First-principles data

crystal  symmetry  method  elastic constant C44 [GPa]  Poisson's ratio (Hill average)  longitudinal speed of sound in a polycrystal [km/s]  transverse speed of sound in a polycrystal [km/s]  elastic Debye temperature [K]
MnRuCo2Pt2Ni2  P4/mmm, tetragonal  MACE-MPA-0 (machine-learned potential)  123.1  0.292  5.271  2.856  402.9